Calculated properties

gas-phase dissociative ionization e⁻ + Rh(EtCp)(CO) → Rh(EtCp) + CO⁺ + 2 e⁻ | PBE0-D3(BJ)//ωB97X-D3(BJ) (remark: not checked against measurements; a ground state's spin is unsure) | thermochemical threshold Eth(0 K) 16.10 eV
gas-phase dissociative electron attachment e⁻ + GaCl2(OMe) → GaCl2 + OCH3⁻ | r2SCAN-D4//ωB97X-D3(BJ) (remark: not checked against measurements) | thermochemical threshold Eth(0 K) 2.01 eV
gas-phase ion-pair formation e⁻ + GaH2Ph → GaH2⁺ + Ph⁻ + e⁻ | r2SCAN-D4//ωB97X-D3(BJ) (remark: not checked against measurements) | thermochemical threshold Eth(0 K) 9.76 eV
the gas-phase dissociative ionization e⁻ + HfF4(NH3) → HfF4⁺ + NH3 + 2 e⁻ | ωB97M-V//ωB97X-D3(BJ) (remark: not checked against measurements) | thermochemical threshold Eth(0 K) 15.06 eV
dissociative ionization of gaseous CF3CH2OH into CF3CHOH + H⁺ + 2 e⁻ by electron impact, parent molecule: 2,2,2-trifluoroethanol | PBE0-D3(BJ)//ωB97X-D3(BJ) | thermochemical threshold Eth(0 K) 17.52 eV
gas-phase EI fragmentation pathway CoO(OH)2 + e⁻ → [CoO(OH)]⁺ + OH + 2e⁻ | B2GP-PLYP-D3(BJ)//ωB97X-D3(BJ) (remark: not checked against measurements; a ground state's spin is unsure) | thermochemical threshold Eth(0 K) 12.29 eV
gas-phase dissociative electron attachment e⁻ + Zr(iPr)(OMe)3 → Zr(OMe)3⁻ + iPr | r2SCAN-D4//ωB97X-D3(BJ) (remark: not checked against measurements) | thermochemical threshold Eth(0 K) 2.23 eV
gas-phase EI fragmentation pathway BCl2(OH2) + e⁻ → [BCl2]⁺ + H2O + 2e⁻ | PBE0-D3(BJ)//ωB97X-D3(BJ) (remark: not checked against measurements) | thermochemical threshold Eth(0 K) 7.82 eV
capture of a free electron by vapor-phase FeH(CO)4 with dissociation to FeH(CO)3⁻ + CO | B2GP-PLYP-D3(BJ)//ωB97X-D3(BJ) (remark: not checked against measurements; the double hybrid and the other functionals disagree; a ground state's spin is unsure; spin-contaminated) | thermochemical threshold Eth(0 K) 1.24 eV
gas-phase ion-pair formation e⁻ + SiMe3(nPr) → SiMe2(nPr)⁺ + CH3⁻ + e⁻ | CCSD(T)//ωB97X-D3(BJ) (remark: not checked against measurements) | thermochemical threshold Eth(0 K) 9.97 eV
the gas-phase ion-pair formation e⁻ + ZnHF → ZnH⁺ + F⁻ + e⁻ | CCSD(T)//ωB97X-D3(BJ) (remark: not checked against measurements) | thermochemical threshold Eth(0 K) 10.06 eV
dissociative attachment of a free electron to InBr2I (gas phase, products InBr2⁻ and I) | B2GP-PLYP-D3(BJ)//ωB97X-D3(BJ) (remark: not checked against measurements) | thermochemical threshold Eth(0 K) -0.72 eV
gas-phase dissociative ionization e⁻ + WO(NMe2)2 → WO(NMe2)⁺ + NMe2 + 2 e⁻ | ωB97M-V//ωB97X-D3(BJ) (remark: not checked against measurements; a ground state's spin is unsure; spin-contaminated) | thermochemical threshold Eth(0 K) 11.39 eV
dissociative ionization of gaseous MoCl2 into MoCl + Cl⁺ + 2 e⁻ by electron impact | ωB97M-V//ωB97X-D3(BJ) (remark: not checked against measurements) | thermochemical threshold Eth(0 K) 16.93 eV
gas-phase DEA channel RuCl3(NH2) + e⁻ → RuCl3 + NH2⁻ | ωB97M-V//ωB97X-D3(BJ) (remark: not checked against measurements) | thermochemical threshold Eth(0 K) 1.79 eV
gas-phase dissociative ionization e⁻ + tmeda → (CH3)2NCH2CH2 + NMe2⁺ + 2 e⁻, parent molecule: tetramethylethylenediamine | CCSD(T)//ωB97X-D3(BJ) (remark: a ground state's spin is unsure; the ion is taken intact, though it has a lower isomer) | thermochemical threshold Eth(0 K) 12.25 eV
gas-phase dissociative electron attachment e⁻ + TiCpF3 → TiCpF2 + F⁻ | r2SCAN-D4//ωB97X-D3(BJ) (remark: not checked against measurements) | thermochemical threshold Eth(0 K) 2.33 eV
the gas-phase dissociative ionization e⁻ + HfH(NMe2) → Hf(NMe2)⁺ + H + 2 e⁻ | r2SCAN-D4//ωB97X-D3(BJ) (remark: not checked against measurements; the spin-orbit correction may lower a closed shell slightly too much) | thermochemical threshold Eth(0 K) 8.84 eV
the gas-phase dissociative ionization e⁻ + Co(CO)2(NO)(PH3) → Co(CO)(NO)(PH3)⁺ + CO + 2 e⁻ | B2GP-PLYP-D3(BJ)//ωB97X-D3(BJ) (remark: not checked against measurements) | thermochemical threshold Eth(0 K) 8.31 eV
reaction CF3CHFCHF2(g) + e⁻ → CF3CHFCHF⁺(g) + F⁻(g) + e⁻, parent molecule: 1,1,1,2,3,3-hexafluoropropane | ωB97M-V//ωB97X-D3(BJ) (remark: not checked against measurements) | thermochemical threshold Eth(0 K) 10.57 eV
gas-phase dissociative ionization e⁻ + HfEt(NMe2)2 → HfEt(NMe2)⁺ (rearranged) + NMe2 + 2 e⁻ | r2SCAN-D4//ωB97X-D3(BJ) (remark: not checked against measurements) | thermochemical threshold Eth(0 K) 9.51 eV
reaction RhHCl2(g) + e⁻ → RhCl2⁺(g) + H⁻(g) + e⁻ | PBE0-D3(BJ)//ωB97X-D3(BJ) (remark: not checked against measurements; a ground state's spin is unsure) | thermochemical threshold Eth(0 K) 11.68 eV
gas-phase electron–(CF3)2CHOH collision process yielding the (CF3)2COH⁺ fragment ion, a neutral H atom and 2 free electrons, parent molecule: hexafluoroisopropanol | B2GP-PLYP-D3(BJ)//ωB97X-D3(BJ) (remark: this method's mean absolute error is over its lab check's limit) | thermochemical threshold Eth(0 K) 12.74 eV
gas-phase dissociative electron attachment e⁻ + SnMe3(CF3) → SnMe2(CF3)⁻ + CH3 | PBE0-D3(BJ)//ωB97X-D3(BJ) (remark: not checked against measurements) | thermochemical threshold Eth(0 K) 0.69 eV